Calculated properties

Formula & Symmetry & Case & Functional & Remark & Result \\
\hline
InMn$_2$CuTe$_4$ & I$\bar{4}$2m, #121 & - & HSE06 hybrid DFT & - & magnetic moment 0.00 μB/atom \\
InAu$_2$Ti$_3$ & P4/mmm, #123 & - & HSE06 hybrid DFT & - & magnetic moment 0.49 μB/atom \\
1T-germanium ditelluride & P$\bar{3}$m1, #164 & - & rVV10 & - & volume 29.4 Å³/atom \\
TiPt2S2Se4 & P3m1 & - & rVV10 & without LO-TO splitting & highest zone-center phonon 303 cm-1 \\
GaZnY & P6$_3$mc, #186 & at 4 GPa & r2SCAN meta-GGA & without LO-TO splitting & highest zone-center phonon 231 cm-1 \\
Mg$_3$HgSeTe$_3$ & P3m1, #156 & - & DFT (PBEsol) & - & lowest optical phonon at the zone centre (negative if imaginary) 21.05 cm⁻¹ \\
PbIn$_2$Cl$_2$Br$_2$ & C2/m, #12 & - & SCAN+rVV10 & - & electron effective mass 0.58 m_e \\
Rb$_2$CsSbF$_6$ & R3, #146 & - & PET-MAD-S 1.6 (machine-learned potential) & - & formation energy -2.82 eV/atom \\